DFT results

| Crystal | Space group | Case | Theory | Size of cubic forces relative to harmonic forces in per cent for classical thermal motion | Percentage share of four-phonon interactions in the scattering of heat-conducting phonons | Tunnelling contribution as a percentage of thermal conductivity |
|---|---|---|---|---|---|---|
| ordered In0.5Al0.5F3 | R-3, No. 148 | calculated at 600 K | r2SCAN | 24 | 17 | 15 |
| full-Heusler Fe2GeTi | - | calculated at 300 K | r2SCAN | 10 | 9 | 0.00 |